otherwise H-covered Si(001)-2×1 with rebonded SB steps, reaction PH2C(CH3)3(g) → PHC(CH3)3* + H* (dissociative adsorption) at two neighbouring rebonded atoms at a step's foot (bare Si and bare Si), 4.73 nm² cell by transition-state theory on RPBE//r2SCAN+rVV10 (remark: r2SCAN+rVV10 missed its lab check on barriers) -> log10 of the rate constant of crossing the barrier in s⁻¹ (from the adsorbed state, 400 °C) 12.0, log10 of the rate constant of crossing the barrier in s⁻¹ (from the adsorbed state, 600 °C) 12.2, log10 of the rate constant of crossing the barrier in s⁻¹ (from the adsorbed state, 800 °C) 12.3, log10 of the rate constant of crossing the barrier in s⁻¹ (from the adsorbed state, 1000 °C) 12.4
biaxially strained H-covered Si(001)-(2×1), ε = −3.0%, reaction Ge (second layer) + Si (top layer) → Ge (top layer) + Si (second layer) (direct exchange between the top two layers; the two bonded atoms swap places directly, with no adatom or vacancy to help), 2.22 nm² cell by transition-state theory on RPBE//r2SCAN+rVV10 (remark: not checked against measurements) -> log10 of the rate constant of crossing the barrier in s⁻¹ (400 °C) -7.9, log10 of the rate constant of crossing the barrier in s⁻¹ (600 °C) -2.8, log10 of the rate constant of crossing the barrier in s⁻¹ (800 °C) 0.4, log10 of the rate constant of crossing the barrier in s⁻¹ (1000 °C) 2.6
β-Si₃N₄(0001) terminated with 6.0 NH₂ and 6.0 NH groups per nm², reaction N-H* + MoCl5 → N-MoCl4* + HCl (first ligand exchange), 1.50 nm² cell by transition-state theory on r2SCAN+rVV10 (remark: this method missed its lab check on barriers; a lower path may exist) -> log10 of the rate constant of crossing the barrier in s⁻¹ (from the adsorbed state, 100 °C) 6.8, log10 of the rate constant of crossing the barrier in s⁻¹ (from the adsorbed state, 200 °C) 7.8, log10 of the rate constant of crossing the barrier in s⁻¹ (from the adsorbed state, 300 °C) 8.5, log10 of the rate constant of crossing the barrier in s⁻¹ (from the adsorbed state, 400 °C) 9.0
alpha-cristobalite SiO₂ (101) surface, single silanol coverage 4.9 /nm², reaction O-MoCl4* + AlHMe2 → O-MoHCl3* + AlMe2Cl (ligand swap with a co-reactant; following O-H* + MoCl5 → O-MoCl4* + HCl; the grafted Mo is bonded to one O of the surface), 1.63 nm² cell by transition-state theory on RPBE//r2SCAN+rVV10 (remark: not checked against measurements; a lower path may exist; the products lie above the transition state) -> log10 of the rate constant of crossing the barrier in s⁻¹ (from the adsorbed state, 100 °C) 10.6, log10 of the rate constant of crossing the barrier in s⁻¹ (from the adsorbed state, 200 °C) 10.9, log10 of the rate constant of crossing the barrier in s⁻¹ (from the adsorbed state, 300 °C) 11.2, log10 of the rate constant of crossing the barrier in s⁻¹ (from the adsorbed state, 400 °C) 11.4
Ge(111) surface with each topmost Ge atom bonded to one H atom, etch step (*Ge)3GeF + HF(g) + H2O(g) → (*Ge)2GeF2 + *GeH + H2O(g) (HF breaking the Ge-Ge back bond, with H2O as the proton's relay), 1.25 nm² cell by transition-state theory on rev-vdW-DF2//r2SCAN+rVV10 (remark: r2SCAN+rVV10 missed its lab check on barriers) -> log10 of the rate constant of crossing the barrier in s⁻¹ (from the adsorbed state, 25 °C) -23.0, log10 of the rate constant of crossing the barrier in s⁻¹ (from the adsorbed state, 250 °C) -8.3, log10 of the rate constant of crossing the barrier in s⁻¹ (from the adsorbed state, 600 °C) -0.5
hydroxylated α-Al2O3(0001), with 15.3 bridging OH per nm², reaction O-H* + Ta(NMe2)5 → O-Ta(NMe2)4* + HNMe2 (first ligand exchange), 1.37 nm² cell by transition-state theory on r2SCAN+rVV10 (remark: this method missed its lab check on barriers) -> log10 of the rate constant of crossing the barrier in s⁻¹ (from the adsorbed state, 100 °C) -2.4, log10 of the rate constant of crossing the barrier in s⁻¹ (from the adsorbed state, 200 °C) 0.9, log10 of the rate constant of crossing the barrier in s⁻¹ (from the adsorbed state, 300 °C) 3.1, log10 of the rate constant of crossing the barrier in s⁻¹ (from the adsorbed state, 400 °C) 4.6
otherwise clean Si(001)-2×1, with one C atom in the nearest like top site that isn't bonded to the site, reaction SiH2* → SiH* + H* (decomposition of an adsorbed fragment; the group's H moves to a surface Si atom that is two bonds from its site) bridging the two atoms of one dimer (Si and Si), 2.36 nm² cell by transition-state theory on r2SCAN+rVV10 (remark: this method missed its lab check on barriers; the path was followed in a higher electronic state) -> log10 of the rate constant of crossing the barrier in s⁻¹ (400 °C) 5.0, log10 of the rate constant of crossing the barrier in s⁻¹ (600 °C) 6.8, log10 of the rate constant of crossing the barrier in s⁻¹ (800 °C) 8.0, log10 of the rate constant of crossing the barrier in s⁻¹ (1000 °C) 8.8
Pt(111) with 0.9×10¹⁴ F/cm² on its terrace, etch step *PtF2 + *F → PtF3(g) (the Pt is an adatom, and takes F from the terrace), 1.07 nm² cell by transition-state theory on RPBE//r2SCAN+rVV10 (remark: not checked against measurements; its electronic state is in doubt; the products lie above the transition state) -> log10 of the rate constant of crossing the barrier in s⁻¹ (25 °C) 1.8, log10 of the rate constant of crossing the barrier in s⁻¹ (250 °C) 6.5, log10 of the rate constant of crossing the barrier in s⁻¹ (600 °C) 9.0